{"compound": "Be4LaCsN4", "space_group": "#125", "method": "r²SCAN+rVV10", "density [g/cm³]": 4.41, "energy above competing phases [meV/atom]": -24, "cohesive energy [eV/atom]": 5.17}
{"compound": "SrBNCl2", "space_group": "#160", "method": "r²SCAN+rVV10", "density [g/cm³]": 2.83, "energy above competing phases [meV/atom]": 47, "cohesive energy [eV/atom]": 5.41}